Computed values

Within transition-state theory on HSE06-D3(BJ)//r2SCAN+rVV10, the reaction O-SiMe2(NMe2)* + N2O → O-SiMe(NMe2)(OMe)* + N2 (oxidant's insertion; following O-H* + SiMe2(NMe2)2 → O-SiMe2(NMe2)* + HNMe2; the grafted Si is bonded to one O of the surface) on α-cristobalite SiO₂(101) surface with a single-silanol density of 4.9 nm⁻² (A = 1.63 nm² per surface cell) (remark: not checked against measurements) is found to have a log10 of the rate of crossing the barrier in s⁻¹ (from the gas at 1 Torr, per free site, 100 °C) of -33.1, a log10 of the rate of crossing the barrier in s⁻¹ (from the gas at 1 Torr, per free site, 200 °C) of -25.5, a log10 of the rate of crossing the barrier in s⁻¹ (from the gas at 1 Torr, per free site, 300 °C) of -20.6, a log10 of the rate of crossing the barrier in s⁻¹ (from the gas at 1 Torr, per free site, 400 °C) of -17.0, a log10 of the rate constant of crossing the barrier in s⁻¹ (from the adsorbed state, 100 °C) of -26.8 and a log10 of the rate constant of crossing the barrier in s⁻¹ (from the adsorbed state, 200 °C) of -18.6.
Within transition-state theory on HSE06-D3(BJ)//r2SCAN+rVV10, the etch step (*Si)SiF3 + HCl(g) → *SiH + SiClF3(g) (HCl breaking the last Si-Si back bond; once the site has reacted with 2 F2) on F/Si(100)-(2×1) with F-Si-Si-F dimers (simulation cell of 1.18 nm²) (remark: r2SCAN+rVV10 missed its lab check on barriers) is found to have a log10 of the rate of crossing the barrier in s⁻¹ (from the gas at 1 Torr, per free site, 25 °C) of -25.5, a log10 of the rate of crossing the barrier in s⁻¹ (from the gas at 1 Torr, per free site, 250 °C) of -13.4, a log10 of the rate of crossing the barrier in s⁻¹ (from the gas at 1 Torr, per free site, 600 °C) of -6.8 and a log10 of the rate constant of crossing the barrier in s⁻¹ (from the adsorbed state, 25 °C) of -18.6.